Calculated properties

1. tungstenite (tungsten(IV) sulfide) (No. 194), N dopant on a S site (N_S), 2H polytype, at the measured lattice, charge -1, atom: W with 1 N at 2.03 Å and 5 S at 2.41 to 2.42 Å, 2.0 Å from the defect: r²SCAN ΔSCF (remark: such values missed their lab check, which had only other elements) W 4f core-level shift relative to the perfect crystal -0.43 eV, initial-state component of the tungsten 4f XPS chemical shift, referenced to the defect-free host -0.47 eV, final-state contribution to the W 4f core-level shift relative to the perfect crystal 0.04 eV
2. 2H-WSe2 (P63/mmc), vacancy of W, 2H polytype, at the measured lattice, charge 0, atom: W with 6 Se at 2.44 to 2.56 Å, 3.3 Å from the defect: HSE06 ΔSCF on r²SCAN geometries (remark: such values missed their lab check, which had only other elements; the ground state's spin is unsure) W 4f core-level shift relative to the perfect crystal 0.22 eV